| crystal | system | theory | remark | dissociation energy at 0 K [eV] |
|---|---|---|---|---|
| fragmentation of gaseous MoF4Cl⁺ to MoF4⁺ and a neutral Cl atom | - | ωB97M-V//ωB97X-D3(BJ) | not checked against measurements | 2.18 |
| gas-phase dissociation GeMe2F2⁺ → GeMeF2 + CH3⁺ | - | ωB97M-V//ωB97X-D3(BJ) | not checked against measurements | 2.69 |
| the gas-phase dissociation BEtCl⁻ → BCl⁻ + C2H5 | - | ωB97M-V//ωB97X-D3(BJ) | not checked against measurements | 3.43 |
| gas-phase dissociation IrCp(CNMe)⁺ → IrCp⁺ + CNMe | CNMe: methyl isocyanide | ωB97M-V//ωB97X-D3(BJ) | not checked against measurements | 3.22 |
| gas-phase dissociation Zn(CH2SiMe3)Cl⁺ → ZnCl + CH2SiMe3⁺ (rearranged) | - | ωB97M-V//ωB97X-D3(BJ) | not checked against measurements | 0.45 |
| breakup of the free negative ion TiF2Cl2⁻ into TiF2Cl⁻ and Cl fragments | - | ωB97M-V//ωB97X-D3(BJ) | not checked against measurements; a ground state's spin is unsure | 4.98 |
| the gas-phase dissociation AlCl2(NCO)⁺ → AlCl2 + NCO⁺ | - | ωB97M-V//ωB97X-D3(BJ) | not checked against measurements | 5.89 |
| CF2 elimination from gaseous CHF2CF2⁺ yielding CHF2⁺ | parent molecule: 1,1,2,2-tetrafluoroethyl radical | ωB97M-V//ωB97X-D3(BJ) | not checked against measurements | 2.07 |
| gas-phase dissociation RhCp(SMe2)⁻ → Rh(SMe2) + Cp⁻ | - | ωB97M-V//ωB97X-D3(BJ) | not checked against measurements | 1.90 |
| the gas-phase dissociation InHF⁻ → InF + H⁻ | - | ωB97M-V//ωB97X-D3(BJ) | not checked against measurements | 1.95 |
| reaction Ru(CO)2⁺(g) → Ru(CO)(g) + CO⁺(g) | - | ωB97M-V//ωB97X-D3(BJ) | not checked against measurements; unsure, as CCSD(T) disagrees | 8.53 |
| breakup of the free negative ion TaO(NH2)⁻ into Ta(NH2)⁻ and O fragments | - | ωB97M-V//ωB97X-D3(BJ) | not checked against measurements | 8.70 |